Q: What does r²SCAN+rVV10 give for a Hf atom (bonded to 4 N, and to F of the surface) of intact adsorbed Hf(NEtMe)4 on F-terminated m-HfO2(-111) (18.3 F nm⁻²) (0.76 nm⁻² coverage) (remark: the surface is metastable, as it has a lower form; a bond of the surface opens)?
A: The d_min(Hf–N) is 2.00 Å, the longest Hf–N bond is 2.38 Å, the adsorbate–surface Hf–F bond length is 2.38 Å and the height relative to the topmost heavy atom of the surface before adsorption is 2.8 Å.

Q: What does r²SCAN+rVV10 give for a Hf atom (bonded to 4 N, and to N of the surface) of intact adsorbed Hf(NMe2)4 on (10-10) surface of AlN with one NH2 group bound to each outermost aluminum atom and one hydrogen atom to each outermost nitrogen atom (1.08 nm⁻² coverage)?
A: The d_min(Hf–N) is 2.04 Å, the longest Hf–N bond is 2.08 Å, the adsorbate–surface Hf–N bond length is 2.64 Å and the height relative to the topmost heavy atom of the surface before adsorption is 2.7 Å.